Task: estimate the r²SCAN+D3(BJ)-ATM result for P4O3S3 in C2.
Answer: directional harmonic mean hole mass ⟨1/m_h*⟩⁻¹ 1.154 mₑ

Q: What does GGA-PBEsol give for Zn4SSe2Te in P3m1 (remark: doubtful: the gap is so narrow that the bands may be inverted)?
A: The directional harmonic mean hole mass ⟨1/m_h*⟩⁻¹ is 0.252 mₑ.